Within LDA on r²SCAN geometries, the two-layer Shockley-type stacking fault with the Zhdanov sequence (6,2) on (0001) in carborundum in P63mc (p-type 4H, Zhdanov symbol counted toward the Si-face, p = 2×10²⁰ cm⁻³ free carriers) (remark: not checked against measurements) is found to have a fault energy per unit area of 19.2 mJ/m².
Within transition-state theory on ωB97M-V//r²SCAN+rVV10, the reaction SiMe2(NMe2)2 → SiMe2(NMe2)* + NMe2* (SiMe2(NMe2)2 = bis(dimethylamino)dimethylsilane) on a-Al2O3 (7.2 OH/nm²) (1.11 nm² surface unit cell, gas-phase pressure of 10 Pa) (remark: r2SCAN+rVV10 missed its lab check on sticking probabilities; a product has no bond to the surface, and might desorb; one patch of a glass that a learned potential made; other bonds change too; the product can fall back, so it assumes a further step that takes 1 s; the saddle covers only part of the step; the slab has a lower form; with estimated vibrations) is found to have a log₁₀ of the net reaction rate per surface site (s⁻¹) at 150 °C, side reactions ignored of -9.5, a log₁₀ of the net reaction rate per surface site (s⁻¹) at 250 °C, side reactions ignored of -8.6, a log₁₀ of the net reaction rate per surface site (s⁻¹) at 350 °C, side reactions ignored of -8.1 and a log₁₀ of the net reaction rate per surface site (s⁻¹) at 450 °C, side reactions ignored of -8.7.
A H_i center in w-indium mononitride (charge state +1, free-carrier scattering neglected, directionally averaged) was studied in r²SCAN + T-matrix and Boltzmann transport (remark: this method missed its lab check on dopants that give free carriers; the defect's scattering is probably a little low; rough, as an atom is too loosely held to be harmonic), where its critical defect concentration for a 10% drop in κ_L at 300 K equals 9.1e+18 per cm³ and its critical defect concentration for a 50% drop in κ_L at 300 K equals 1.3e+20 per cm³.
Within DD-PBE0, the O-site F dopant in low-density a-InGaZnO4 (5.53 g/cc) (O site, defect-free cell: d(O–Ga) = 1.86 Å, d(O–Zn) = 1.94 Å, d(O–In) = 2.32, 2.40 Å) (remark: a learned potential made the glass; not checked against measurements; one site in one model) is found to have a transition level ε(+/-) measured down from the CBM of -0.11 eV.
Within HSE06 ΔSCF on r²SCAN geometries, the O atom (of those within 4 Å) whose 1s level changes most at an O vacancy (charge +2) in indium zinc oxide (amorphous, 1 In per 2 Zn) (remark: not checked against measurements; a learned potential made the glass; some sites aren't minima in HSE06; some sites include a lasting rearrangement of the glass) is found to have a dispersion (1 s.d.) of oxygen 1s core-level shifts among 8 sites of 0.16 eV.
The H_i–B_C center in carbon in Fd-3m (most stable configuration of each charge state) was studied in r2SCAN meta-GGA (remark: the pair may not be bound), where its relaxation volume (charge state -1, electron reservoir at the VBM) equals 6.7 Å3, its relaxation volume in charge state -1 with the Fermi level at the conduction band minimum equals 5.9 Å3, its minimum dE_f/dε over defect orientations for biaxial tensile strain in the (001) plane, q = -1, E_F at the VBM equals -350 meV/%, its biaxial strain coefficient of the defect formation energy ((001) plane, tensile positive), highest value over all orientations, charge state -1, Fermi energy at the valence-band edge equals -314 meV/%, its dE_f/dε for uniaxial stress ∥ [110] (ε > 0 in tension, q = -1, E_F = E_VBM, min. over orientations) equals -281 meV/% and its formation energy change per unit tensile strain under [110] uniaxial stress, highest value over orientations, q = -1, E_F at the valence band maximum equals -61 meV/%.
Within HSE06 hybrid DFT, a Vac_Ga center in beta-gallium sesquioxide (on Ga bonded to 4 O at 1.84 Å on average, magnetization 2 μB per cell at charge -1 and 1 μB per cell at charge -2, not the lowest-energy form at charge -1) (remark: one charge is never the lowest (negative U); the carrier changes its orbital on the way; the host also self-traps holes; such barriers missed their lab check, and real ones can be far lower) is found to have an activation barrier for capture of a hole at charge -2, Marcus model of 0.02 eV.
A C atom (in C5H9O2; bonded to H and 2 C) of reacted acetylacetone (enol) (turned into C5H9O2 (with H from the slab, on Si)) on Si(100)-(2×1), with one H on each dimer atom (coverage 0.85 per nm²) was studied in HSE06 ΔSCF on r²SCAN+rVV10 geometries (remark: not checked against measurements; other products may be lower), where its C 1s binding energy shift relative to C bonded to H and 2 C in gas-phase acetylacetone equals -1.80 eV.